Computed values

mBEEF predicts that NaTaF6 (space group P42/mcm) has a cell volume per atom of 13.6 A^3/atom.
PBEsol gives monoclinic AlGe₄La₄Pt₃ (space group No. 5) a calculated band gap Eg of 0.00 eV.
HSE12 predicts that rhombohedral ordered Cs₀.₅K₀.₅Br (space group No. 166) has a calculated Eg (direct) of 5.773 eV, a hole effective mass (harmonic mean over directions) of 1.567 m₀, an arithmetic mean of the Voigt and Reuss shear moduli of 6.43 GPa, a polycrystalline Young's modulus (Hill) of 16.45 GPa, an elastic tensor component C11 of 19.88 GPa and an elastic tensor component C12 of 7.12 GPa.
CHGNet 0.3.0 (machine-learned potential) gives GeS2 (space group P3121) (+1.5% biaxial strain in the (0001) plane, other dimensions held) an E_strain of 1.138 meV/atom and an average in-plane stress (tensile positive) of 0.454 GPa.
HSE06 predicts that tetragonal Be₂CdPbSe₄ (space group No. 82) has a min. optical phonon freq. at Γ (imag. as negative) of 49.57 cm^-1.
MGGAC gives monoclinic ordered CdSnP₁.₅Sb₀.₅ (space group No. 5) a hole effective mass (harmonic mean over directions) of 0.218 m₀.
r2SCAN+rVV10 predicts that tetragonal CoHfNiSi₂ (space group No. 119) has a magnetic moment per atom of 0.24 μ_B/atom.
PBEsol predicts that monoclinic Al₂As₄Ba₂Ca (space group No. 12) has a min. optical phonon freq. at Γ (imag. as negative) of 54.79 cm^-1, a direction-averaged lattice contribution to the thermal conductivity at 300 K of 2.352 W/m·K and an isotopically pure lattice thermal conductivity κ_pure at 300 K, averaged over x, y and z of 2.360 W/m·K.
BLYP predicts that trigonal LaPt₂SrZn₂ (space group No. 164) has a min. optical phonon freq. at Γ (imag. as negative) of 55.32 cm^-1.
PET-MAD-S 1.6+D3(BJ) (machine-learned potential) predicts that monoclinic ordered AsSeBr₀.₇₅Cl₀.₂₅ (space group No. 8) has a cell volume per atom of 25.2 A^3/atom.
MACE-MPA-0 (machine-learned potential) gives monoclinic Cd₅MgO₇Zn (space group No. 8) an arithmetic mean of the Voigt and Reuss shear moduli of 23.92 GPa, a polycrystalline Young's modulus (Hill) of 66.42 GPa, a highest phonon frequency at q = 0 for the cell used in the calculation of 507.4 cm^-1, an E_mix (ref. MgZn₆O₇ and MgCd₆O₇, both Imm2) of 2.818 meV/atom, a ν (Hill average) of 0.388 and a polycrystalline longitudinal sound velocity of 4.734 km s⁻¹.
PBEsol gives hexagonal AlScSi (space group No. 189) a bulk modulus B0 of 102 GPa.
evGW0@PBEsol gives trigonal Ca₂MgTe₃ (space group No. 164) a calculated band gap Eg of 2.95 eV.
r2SCAN gives ZnTiN2 (space group I-42d) (+4.5% biaxial strain in the (001) plane) a lattice parameter a of 4.789 Å, a lattice constant c of 8.589 Å, a mass density of 4.763 g/cm3, an average nearest-neighbour interatomic distance of 1.972 Å, a shortest Ti–X distance (X in the first shell) of 1.936 Å and a distance from Ti to its farthest first-shell neighbor of 1.936 Å.
PBEsol predicts that cubic AuCa₂Pt (space group No. 225) has an elastic tensor component C44 of 34.37 GPa, a ν (Hill average) of 0.315, a polycrystalline longitudinal sound velocity of 3.422 km s⁻¹, a vt (polycrystal) of 1.780 km s⁻¹ and an elastic Debye temperature θD of 213.4 K.
MS1 gives hexagonal Se₂SrZr (space group No. 194) an E_f of -1.53 eV/atom.